Calculated properties

Within PBEsol, Sc-doped wurtzite AlN with Sc on 16.7% of cation sites (film orientation (0001), biaxial strain +3%, one Al₄₀Sc₈N₄₈ SQS, switching path: uniform, via layered hexagonal) (remark: not checked against measurements) is found to have a switching barrier of 101.2 meV per formula unit and an energy of the reversed state relative to the start, with the dopants left in place of 0.6 meV per formula unit.
Ca-Zr co-doped wurtzite GaN with 12.5% Ca and 12.5% Zr on the cation sites (0 GPa, one Ga₃₆Ca₆Zr₆N₄₈ quasirandom supercell, lowest of the unconstrained ferroelectric switching paths found, 48 formula units) was studied in r²SCAN (remark: not checked against measurements), where its switching barrier equals 71.9 meV per formula unit.
polar orthorhombic (Pca21) ZrO2 with Sc on 6.25% of the cation sites and compensating vacancies on 1.56% of the O sites ((111) film at +1% biaxial strain, one quasi-random Zr30Sc2O63 cell, uniform polarization reversal with oxygen crossing the cation planes, through Pbcm) was studied in PBEsol (remark: not checked against measurements), where its switching barrier equals 141.9 meV per formula unit, its energy of the reversed state relative to the start, with the dopants left in place equals -1.1 meV per formula unit and its spontaneous polarization (half the charge switched along c) equals 67.6 μC/cm².
Within PBEsol, In-doped wurtzite Al₀.₆₇Sc₀.₃₃N with In on 12.5% of cation sites (0 GPa, one Al₂₆Sc₁₆In₆N₄₈ quasirandom supercell, lowest of the unconstrained ferroelectric switching paths found, 48 formula units) (remark: not checked against measurements) is found to have a switching barrier of 72.1 meV per formula unit.
Within HSE06 on r²SCAN+rVV10 geometries, Hf₀.₅Zr₀.₅O₂, polar orthorhombic phase (Pca21) (Hf₁₆Zr₁₆O₆₄ SQS (one configuration), (111) film strained biaxially by +3%, collective polarization reversal, o-t-o path) (remark: not checked against measurements; the tetragonal structure is no minimum here, so the path may pass by others) is found to have a switching barrier of 32.1 meV per formula unit.
Within PBEsol, Ca-Hf co-doped wurtzite Al₀.₆₇Sc₀.₃₃N with 2.08% Ca and 2.08% Hf on the cation sites (0 GPa, one Al₃₀Sc₁₆HfCaN₄₈ quasirandom supercell, lowest of the unconstrained ferroelectric switching paths found, 48 formula units) (remark: not checked against measurements; its saddle is one of uniform reversal) is found to have a switching barrier of 40.3 meV per formula unit.
Within PBEsol, Y-doped wurtzite Al₀.₇₅Sc₀.₂₅N with Y on 8.33% of cation sites (film orientation (0001), biaxial strain +3%, one Al₃₂Sc₁₂Y₄N₄₈ SQS, switching path: uniform, via layered hexagonal) (remark: not checked against measurements) is found to have a switching barrier of 75.9 meV per formula unit and an energy of the reversed state relative to the start, with the dopants left in place of 11.5 meV per formula unit.
Within LDA, polar orthorhombic (Pca21) Hf0.5Zr0.5O2 with Ce on 6.25% of the cation sites ((001) film at +2% biaxial strain, one quasi-random Hf15Zr15Ce2O64 cell, uniform polarization reversal with the polar and spacer layers swapping roles) (remark: not checked against measurements) is found to have a switching barrier of 24.6 meV per formula unit, an energy of the reversed state relative to the start, with the dopants left in place of -0.2 meV per formula unit and a spontaneous polarization (half the charge switched along c) of 47.8 μC/cm².
La-doped wurtzite Al₀.₈₃Sc₀.₁₇N with La on 12.5% of cation sites (fully relaxed, one Al₃₄Sc₈La₆N₄₈ SQS, uniform switching through the layered hexagonal (P6_3/mmc) structure) was studied in HSE06 on r²SCAN+rVV10 geometries (remark: not checked against measurements), where its switching barrier equals 194.3 meV per formula unit.
Gd-doped wurtzite AlN with Gd on 8.33% of cation sites ((0001) film, equibiaxial strain -2%, one SQS realization (Al₄₄Gd₄N₄₈), lowest unconstrained path found for polarization switching in 48 f.u.) was studied in PBEsol (remark: not checked against measurements), where its switching barrier equals 72.3 meV per formula unit.
Ca-Si co-doped wurtzite AlN with 8.33% Ca and 8.33% Si on the cation sites (fully relaxed, one Al₄₀Ca₄Si₄N₄₈ SQS, uniform switching through the layered hexagonal (P6_3/mmc) structure) was studied in HSE06 on r²SCAN+rVV10 geometries (remark: not checked against measurements), where its switching barrier equals 246.1 meV per formula unit.
polar Pca2₁ ZrO₂ with cation-site fractions of 3.12% La and 3.12% Ta (unstressed, one Zr₃₀LaTaO₆₄ SQS, uniform polarization inversion, polar → tetragonal → reversed polar) was studied in HSE06 on r²SCAN+rVV10 geometries (remark: not checked against measurements), where its switching barrier equals 37.4 meV per formula unit.
Y-doped wurtzite Ga₀.₇₅Sc₀.₂₅N with Y on 16.7% of cation sites (0 GPa, one Ga₂₈Sc₁₂Y₈N₄₈ quasirandom supercell, lowest of the unconstrained ferroelectric switching paths found, 48 formula units) was studied in r²SCAN (remark: not checked against measurements), where its switching barrier equals 58.0 meV per formula unit.
polar orthorhombic (Pca21) HfO2 with Ti on 6.25% of the cation sites ((001) film at -2% biaxial strain, one quasi-random Hf30Ti2O64 cell, uniform polarization reversal with oxygen crossing the cation planes, through Pbcm) was studied in HSE06 on r²SCAN+rVV10 geometries (remark: not checked against measurements), where its switching barrier equals 149.3 meV per formula unit.
Gd-doped wurtzite Ga₀.₇₅Sc₀.₂₅N with Gd on 8.33% of cation sites (fully relaxed, one Ga₃₂Sc₁₂Gd₄N₄₈ SQS, uniform switching through the layered hexagonal (P6_3/mmc) structure) was studied in PBEsol (remark: not checked against measurements), where its switching barrier equals 207.7 meV per formula unit and its energy of the reversed state relative to the start, with the dopants left in place equals 7.9 meV per formula unit.
Within r²SCAN+rVV10, Gd-doped wurtzite AlN with Gd on 33.3% of cation sites (film orientation (0001), biaxial strain +2%, one Al₃₂Gd₁₆N₄₈ SQS, switching path: uniform, via layered hexagonal) (remark: not checked against measurements) is found to have a switching barrier of 279.2 meV per formula unit and an energy of the reversed state relative to the start, with the dopants left in place of 1.3 meV per formula unit.
Si-doped polar orthorhombic ZrO₂ (Pca2₁) with Si on 6.25% of cation sites (Zr₃₀Si₂O₆₄ SQS (one configuration), (001) film strained biaxially by -3%, collective polarization reversal, o-t-o path) was studied in LDA (remark: not checked against measurements; the tetragonal structure is distorted), where its switching barrier equals 51.5 meV per formula unit, its energy of the reversed state relative to the start, with the dopants left in place equals 13.2 meV per formula unit and its spontaneous polarization (half the charge switched along c) equals 58.6 μC/cm².
Mg-doped wurtzite ZnO with Mg on 16.7% of cation sites ((0001) film, equibiaxial strain +1%, one SQS realization (Zn₄₀Mg₈O₄₈), lowest unconstrained path found for polarization switching in 48 f.u.) was studied in LDA (remark: not checked against measurements), where its switching barrier equals 59.9 meV per formula unit.
polar orthorhombic (Pca21) HfO2 with Lu on 12.5% of the cation sites and Nb on 12.5% of the cation sites (stress-free, one quasi-random Hf24Lu4Nb4O64 cell, uniform polarization reversal through the tetragonal structure) was studied in LDA (remark: not checked against measurements), where its switching barrier equals 61.1 meV per formula unit, its energy of the reversed state relative to the start, with the dopants left in place equals -1.6 meV per formula unit and its spontaneous polarization (half the charge switched along c) equals 57.6 μC/cm².
wurtzite AlN with Lu on 33.3% of the cation sites ((0001) film at 0% biaxial strain, one quasi-random Al32Lu16N48 cell, uniform polarization reversal through the layered hexagonal structure) was studied in LDA (remark: not checked against measurements), where its switching barrier equals 283.0 meV per formula unit, its energy of the reversed state relative to the start, with the dopants left in place equals 1.9 meV per formula unit and its spontaneous polarization (half the charge switched along c) equals 109.4 μC/cm².
polar orthorhombic (Pca21) HfO2 ((001) film at -1% biaxial strain, uniform polarization reversal with oxygen crossing the cation planes, through Pbcm) was studied in HSE06 on r²SCAN+rVV10 geometries (remark: not checked against measurements), where its switching barrier equals 197.2 meV per formula unit.
Zn-Hf co-doped wurtzite GaN with 4.17% Zn and 4.17% Hf on the cation sites (0 GPa, one Ga₄₄Zn₂Hf₂N₄₈ quasirandom supercell, lowest of the unconstrained ferroelectric switching paths found, 48 formula units) was studied in r²SCAN+rVV10 (remark: not checked against measurements), where its switching barrier equals 116.6 meV per formula unit.
hexagonal wurtzite GaN with a cation-site Be fraction of 8.33% and an anion-site O fraction of 8.33% (fully relaxed, one Ga₄₄Be₄N₄₄O₄ SQS, uniform switching through the layered hexagonal (P6_3/mmc) structure) was studied in r²SCAN (remark: not checked against measurements), where its switching barrier equals 440.4 meV per formula unit, its energy of the reversed state relative to the start, with the dopants left in place equals 1.8 meV per formula unit and its spontaneous polarization (half the charge switched along c) equals 132.6 μC/cm².
Cd-doped polar orthorhombic ZrO₂ (Pca2₁) with Cd on 3.12% of cation sites and charge-compensating vacancies on 1.56% of O sites (0 GPa, one Zr₃₁CdO₆₃ quasirandom supercell, lowest of the unconstrained ferroelectric switching paths found, 32 formula units) was studied in HSE06 on r²SCAN+rVV10 geometries (remark: not checked against measurements), where its switching barrier equals 28.3 meV per formula unit.